Calculated properties

r2SCAN+rVV10 predicts that the (101) surface of TaRu2 (space group Pnma) has a surface formation energy of 3.28 J m-2.

MPB, on r2SCAN with the gap of HSE06 gives LiLa₂TaO₆ (space group P2₁/c, monoclinic) a shortest wavelength with anomalous dispersion in a waveguide of 564 nm.